{"formula": "CCH2OH* + O* → CCHOH* + OH* on Ru(0001)", "xc": "rev-vdW-DF2", "C-H distance in the transition state (breaking bond) [Å]": 1.45, "H-O distance in the transition state (forming bond) [Å]": 1.23, "magnitude of the transition state's imaginary frequency (rigid slab) [cm-1]": 1547, "net Bader charge on the adsorbate in the transition state [e]": -1.03, "zero-point correction to the forward barrier [eV]": -0.17}
{"formula": "the reaction cyclo[C(CHCH)CHCHCHCHCH]* + O* → cyclo[C(CHC)CHCHCHCHCH]* + OH* on Mo(111)", "xc": "rev-vdW-DF2", "C-H distance in the transition state (breaking bond) [Å]": 1.46, "H-O distance in the transition state (forming bond) [Å]": 1.23, "magnitude of the transition state's imaginary frequency (rigid slab) [cm-1]": 1371, "net Bader charge on the adsorbate in the transition state [e]": -2.60, "zero-point correction to the forward barrier [eV]": -0.11}
{"formula": "reaction Rh(cod)(Cp)* → Rh(cyclo[CCHCHCHCH])(cod)* + H* on Rh(111) precovered with 5.1 O per nm²", "case": "1.57 nm² cell, cod: 1,5-cyclooctadiene", "xc": "rev-vdW-DF2", "remark": "the barrier may be too high, as the path starts above the reactants' lowest state", "C-H distance in the transition state (breaking bond) [Å]": 1.53, "magnitude of the transition state's imaginary frequency (rigid slab) [cm-1]": 546, "net Bader charge on the adsorbate in the transition state [e]": 0.33, "zero-point correction to the forward barrier [eV]": -0.14}
{"formula": "dissociation of adsorbed CH3C(CH2)OH into adsorbed CH3C(CH)OH and H on Ir(211)", "xc": "rev-vdW-DF2", "C-H distance in the transition state (breaking bond) [Å]": 1.50, "magnitude of the transition state's imaginary frequency (rigid slab) [cm-1]": 792, "net Bader charge on the adsorbate in the transition state [e]": -0.02, "zero-point correction to the forward barrier [eV]": -0.15}